DFT results

PBEsol on HSE06 geometries run on beta-Ga2O3 (space group C2/m), Be on Ga's site next to In on Ga's site, charge 0, spin 1/2, on the Ga site with 4 O at a mean 1.84 Å and the Ga site with 6 O at a mean 2.00 Å, about C1 symmetry finished: total beryllium spin population = -0.01 electrons, total gallium spin population = -0.01 electrons, total indium spin population = 0.00 electrons, total oxygen spin population = 1.02 electrons